First-principles data

We ran MS-B86bl on CaNiPdSi2 [I-4m2] and found that its density of states within about 0.2 eV of the Fermi level is 0.543 states/eV per atom.